| Formula | Symmetry | Method | Energy of formation [eV/atom] |
|---|---|---|---|
| Ga3S7 | Cc | r²SCAN+rVV10 | -0.59 |
| K2Nb3Br9 | C2/m | HSEsol | -1.34 |
| Ga2SiTe5 | I-42d | r²SCAN+rVV10 | -0.25 |
| MgCrN2 | R-3m | PBEsol | -0.74 |